Computed values

## Ba₂SrCl₆ (Immm, orthorhombic), (1 0 0) slab, 10.1 Å film
HISS results
ionisation energy: 7.6 eV

## Zr₄Ni₃PdBi₄ (Fmm2, orthorhombic)
SevenNet-0 (machine-learned potential) results
remark: doubtful: it includes the strain energy of another functional's geometry
enthalpy of mixing ΔH_mix from the Pmma end members ZrNiBi and ZrPdBi: 25.10 meV/atom

## La3Pt2NiZnSn2 (Amm2), (010) surface, 12.9 Å film
r²SCAN+rVV10 results
DOS within ~0.2 eV of EF: 0.660 states/eV per atom

## In3NP2 (Cmc21), (110) surface, 7.7 Å film
vdW-DF-C09 results
electron affinity χ: 4.2 eV